When Mg_Si in elemental silicon-I (net spin 3 μB at charge +1 and 2 μB at charge 0) is calculated with r2SCAN (remark: the spin is unsure; one charge would lose its carrier to a band; such energies were too low in their lab check), the vertical emission energy if radiative (electron capture at charge +1) is 0.73 eV.
When an O atom (bonded to 1 H at 0.99 Å, 1 Si at 1.67 Å and 1 Ti at 2.19 Å; bonded to the added H; 2.1 Å into the amorphous SiO2 from the electrode's outer plane) at interstitial H (2.3 Å into the amorphous SiO2 from the electrode's outer plane) in a stack of TiN(001)/a-HfO2/a-SiO2/TiN(001) with 1.7 nm⁻² of excess O is calculated with r2SCAN (remark: one small model of the interface), the Bader charge of O (ground state) is -1.48 e and the gain of electrons on the atom with a core hole (in the bands within about 1 eV of the Fermi level) is 0.00.
When the reaction [C5H7O2]* + Ru(EtCp)2 → EtCp* + [C5H7O2]Ru(EtCp)* (Ru(EtCp)2 = bis(ethylcyclopentadienyl)ruthenium) at a full inhibitor layer of acetylacetone (enol) (bound by Hacac + OH* → C5H7O2* + H2O; 3.3 per nm²), less one molecule per cell, on amorphous HfO2 with 6.7 OH per nm² (1.19 nm² cell, gas at 10 Pa) is calculated with transition-state theory on optB88-vdW//r2SCAN+rVV10 (remark: not checked against measurements; crowded by its periodic images; from a constrained structure, not a true saddle; one patch of a glass that a learned potential made; the final products' energy is unknown; with estimated vibrations), the log10 of the net rate per site in s⁻¹, ignoring competing reactions (150 °C) is -49.0, the log10 of the net rate per site in s⁻¹, ignoring competing reactions (250 °C) is -40.0 and the log10 of the net rate per site in s⁻¹, ignoring competing reactions (350 °C) is -33.9.
We ran r2SCAN + T-matrix and Boltzmann transport on H_Sb in cubic aluminium antimonide (charge -2, H relaxed off the site, like an interstitial beside a vacancy, no free-carrier scattering, 1e20 defects/cm³, 300 K, relaxation-time approximation) (remark: this method missed its lab check on dopants that give free carriers; the defect's scattering is probably a little low; rough, as an atom is too loosely held to be harmonic) and found that its phonon frequency (below which 50% of the heat is carried) is 1.9 THz and its phonon mean free path (below which 50% of the heat is carried) is 19 nm.
We ran transition-state theory on r2SCAN+rVV10 (no better than guessing on published processes) on the initial uptake of bis(tert-butylimido)bis(dimethylamido)molybdenum after the inhibitor butylphosphonic acid (100 Pa; a full layer wherever it stays) on bare Mo(110) versus amorphous SiO2 with 4.1 OH per nm² (precursor at 10 Pa) (remark: this method missed its lab check on sticking probabilities; first steps on ideal surfaces, not a film's selectivity; one patch of a glass that a learned potential made; the slab has a lower form; this approach missed its lab check on selectivity; uptake on Mo(110) is rough; uptake on SiO2 is rough) and found that its log10 of the uptake rate on Mo(110) over that on SiO2 (150 °C) is -61.0, its log10 of the uptake rate on Mo(110) over that on SiO2 (250 °C) is -49.4 and its log10 of the uptake rate on Mo(110) over that on SiO2 (350 °C) is -41.4.
We ran r2SCAN+rVV10 on the reaction Ge-H* + BCl3 → Ge-Cl* + BHCl2 on Ge(100)-(2×1), with one H on each dimer atom (1.28 nm² cell) (remark: not checked against measurements) and found that its reaction energy (from the separated reactants to the adsorbed products) is -0.36 eV, its reaction energy (from the separated reactants to the separated products) is -0.07 eV and its desorption energy of the gaseous product is 0.29 eV.
We ran optB88-vdW//r2SCAN+rVV10 on the reaction [C6H6N]* + Ru(PhEt)(Et-chd) → [C6H6N]Ru(PhEt)* + Et-chd (Ru(PhEt)(Et-chd) = (1-ethyl-1,4-cyclohexadiene)(ethylbenzene)ruthenium) at a full inhibitor layer of aniline (bound by aniline → C6H6N* + ½ H2; 4.5 per nm²), less one molecule per cell, on pristine TiN(100) (1.78 nm² cell) (remark: not checked against measurements; from a constrained structure, not a true saddle) and found that its transition-state energy (relative to the separated reactants) is 1.34 eV.
We ran transition-state theory on HSE06-D3(BJ)//r2SCAN+rVV10 on HfI4 adsorbed on hydroxylated monoclinic ZrO2(-111), with 4.5 bridging OH per nm² (1.33 nm² cell) (remark: not checked against measurements; includes a rearrangement of the surface) and found that its Arrhenius activation energy of molecular desorption (250 °C) is 4.03 eV, its log10 of the rate constant of molecular desorption in s⁻¹ (150 °C) is -30.2, its log10 of the rate constant of molecular desorption in s⁻¹ (250 °C) is -21.0, its log10 of the rate constant of molecular desorption in s⁻¹ (350 °C) is -14.8 and its log10 of the rate constant of molecular desorption in s⁻¹ (450 °C) is -10.3.